tetragonal NaCa2C3H (space group P4/mbm)
functional: r2SCAN
calculated E_gap: 1.6 eV

Cm2SeCl4 (space group C2/c)
functional: r2SCAN+rVV10
calculated E_gap: 2.8 eV

orthorhombic CaLa2H8 (space group Immm)
functional: HSE06
calculated E_gap: 2.0 eV

SrRhTeO6 (space group P312)
functional: HSE06
calculated E_gap: 1.8 eV

monoclinic KBC9N3F5 (space group P21/c)
functional: HSE06
calculated E_gap: 5.3 eV

orthorhombic Sr6CaSn3N2 (space group Cmmm)
functional: HSE06
calculated E_gap: 0.0 eV

tetragonal Rb5AuI4 (space group I4/mmm)
functional: HSE06
calculated E_gap: 3.5 eV

triclinic C18H9N5 (space group P-1)
functional: HSE06
calculated E_gap: 2.2 eV